Ga dangling bond (backed by three N) with Ge in place of the Ga near the interface of SiO2 on the polar faces of GaN, 0.7 Å into the GaN from interface 1, the Ga face, (0001), of GaN against SiO2 / HSE06 (remark: one site in one model; this method missed its lab check) / defect transition level (+2/+1) above EV of GaN 1.17 eV / defect transition level (+1/0) above EV of GaN 1.86 eV
a Ga vacancy near the interface of pseudomorphic Al0.5Ga0.5N on GaN(0001), 6.0 Å into the Al0.5Ga0.5N from interface 2, the N face, (000-1), of GaN against Al0.5Ga0.5N, at a site bonded to 4 N / TASK (remark: one site in one model; one charge is only metastable; the defect moves or rebonds away from this site; a broken-symmetry spin state; the same calculation in HSE06 missed its lab check) / defect transition level (+2/+1) above EV of GaN -0.82 eV
nitrogen vacancy near the Al2O3/GaN(0001) interface, 6.2 Å into the GaN from interface 2, the N face, (000-1), of GaN against Al2O3, at a site bonded to 4 Ga / HISS (remark: one site in one model; the same calculation in HSE06 missed its lab check) / defect transition level (+3/+1) above EV of GaN 0.79 eV / defect transition level (+1/0) above EV of GaN 3.52 eV / defect transition level (0/-1) above EV of GaN 3.61 eV
interstitial H near the interface of Si3N4 on the polar faces of GaN, 0.2 Å into the amorphous Si3N4 from interface 2, the N face, (000-1), of GaN against Si3N4, bonded to 1 N at charge +1, bonded to 1 N at charge -1 / HSE06 (remark: one site in one model; the H stays a proton, with its electrons on the stack's own atoms; its depth differs with its charge; this method missed its lab check) / defect transition level (+1/-1) above EV of GaN 2.85 eV / (+1/-1) charge transition level below the CBM of GaN 0.36 eV / (+1/-1) charge transition level above the VBM of amorphous Si3N4 2.56 eV / trap level (+1/-1) below EC of a-Si3N4 1.89 eV